crystal & system & theory & remark & result \\
\hline
Ru(0001), with a quarter layer of O in hcp hollows (2×2) & C atom (in C5O5W; bonded to O and W, and to 3 Ru of the surface; one of 2 alike) of reacted W(CO)6 (split into C5O5W (on Ru) and CO (on Ru)), coverage 0.99 per nm² & r2SCAN on r2SCAN+rVV10 geometries & other products may be lower & Q_Bader of C (ground state) 0.45 e; Bader atomic charge q(C) in the core-hole final state, hole charge counted -0.23 e; Bader electrons gained by the adsorbate upon core-hole creation (overestimates the charge transfer) 1.08 \\
a-Al2O3 & reaction Al-O + NH3 → Al-NH2 + H-O of one molecule with one Al-O bond, at one 1.88 Å bond picked for a low transition state, with the attacked Al bonded to 5 O, and the leaving O to 3 Al at angles of 94° and 131° to the bond, at the transition state & r2SCAN+rVV10 & a learned potential made the glass; other bonds change too; the attacked bond doesn't fully break & partial charge of the attacked aluminum from Bader analysis 2.51 e; q_Bader(leaving O) -1.56 e; Bader charge on the N atom of the molecule -1.59 e; QTAIM charge of the transferred H atom 0.59 e \\